{"compound": "beta-HfMo2O8", "space_group": "C2/c", "system": "-1.5% uniaxial strain along [100]", "method": "PET-OMat-S (machine-learned potential)", "lowest zone-centre optic mode frequency (negative when imaginary) [cm-1]": 75.11}
{"compound": "Cu2ZnSnS2Te2", "space_group": "#42", "system": "under 8 GPa", "method": "N12", "lowest zone-centre optic mode frequency (negative when imaginary) [cm-1]": 35.05}
{"compound": "RbLiHgF6", "space_group": "#149", "system": "in the KLiHgF6 lattice", "method": "PET-MAD-S 1.6 (machine-learned potential)", "lowest zone-centre optic mode frequency (negative when imaginary) [cm-1]": 66.81}
{"compound": "TiIrAl4", "space_group": "#65", "method": "SevenNet-l3i5 (machine-learned potential)", "lowest zone-centre optic mode frequency (negative when imaginary) [cm-1]": 73.46}
{"compound": "FePdNi", "space_group": "#107", "method": "HSE", "lowest zone-centre optic mode frequency (negative when imaginary) [cm-1]": 129.0}
{"compound": "HgZn3Se3Te", "space_group": "#156", "method": "PET-OMat-S (machine-learned potential)", "lowest zone-centre optic mode frequency (negative when imaginary) [cm-1]": 22.85}
{"compound": "Ga6P4AsSb", "space_group": "P3m1", "method": "GFN1-xTB (tight binding)", "lowest zone-centre optic mode frequency (negative when imaginary) [cm-1]": 12.16}
{"compound": "Ba2Al4Si3Ge", "space_group": "P-4m2", "method": "PET-MAD-S 1.6 (machine-learned potential)", "lowest zone-centre optic mode frequency (negative when imaginary) [cm-1]": 72.24}
{"compound": "aluminium oxide (Al2O3)", "space_group": "#194", "method": "r²SCAN", "lowest zone-centre optic mode frequency (negative when imaginary) [cm-1]": 149.4, "average lattice thermal conductivity at room temperature [W/(m·K)]": 16.45, "basal-plane (⊥ c) lattice thermal conductivity at room temperature [W/(m·K)]": 16.11, "κ_ph ∥ c at room temperature [W/(m·K)]": 17.14, "average lattice thermal conductivity of the isotopically pure crystal at room temperature [W/(m·K)]": 16.46, "experiment": "Al2O3 (corundum, R-3c): thermal conductivity = 30 W/(m K) (in the basal plane, 298 K); Al2O3 (phase not stated): thermal conductivity = 0.29 W/(cm K) (ceramic, 99 wt% Al2O3); Al2O3 (α, corundum, R-3c): thermal conductivity = 33 W/(m K) (single crystal, along c, undoped)"}
{"compound": "V4NiZn", "space_group": "P4/mmm", "method": "HSE", "lowest zone-centre optic mode frequency (negative when imaginary) [cm-1]": 80.93}
{"compound": "Ti6O", "space_group": "#162", "system": "+1.2% strain applied along the [0001] axis", "method": "HSE", "lowest zone-centre optic mode frequency (negative when imaginary) [cm-1]": 171.8}
{"compound": "Na2SrOsO6", "space_group": "#225", "method": "MACE-MPA-0 (machine-learned potential)", "lowest zone-centre optic mode frequency (negative when imaginary) [cm-1]": -148.6}
{"compound": "Nb5Mo", "space_group": "#65", "method": "HSEsol", "remark": "doubtful: differences from other cells or methods may come from unequal k-meshes, smearings or other settings", "lowest zone-centre optic mode frequency (negative when imaginary) [cm-1]": 119.4}
{"compound": "SiPtO4", "space_group": "#109", "method": "SevenNet-l3i5 (machine-learned potential)", "lowest zone-centre optic mode frequency (negative when imaginary) [cm-1]": 89.01}
{"compound": "AlGaV2O8", "space_group": "#8", "method": "r²SCAN", "lowest zone-centre optic mode frequency (negative when imaginary) [cm-1]": 116.5, "relative permittivity ε_r (electronic contribution, averaged over directions)": 4.898, "direction-averaged n(0)": 2.213}
{"compound": "BaSeBr", "space_group": "#71", "method": "r²SCAN", "lowest zone-centre optic mode frequency (negative when imaginary) [cm-1]": 46.99, "average lattice thermal conductivity at room temperature [W/(m·K)]": 1.858, "average lattice thermal conductivity of the isotopically pure crystal at room temperature [W/(m·K)]": 1.867}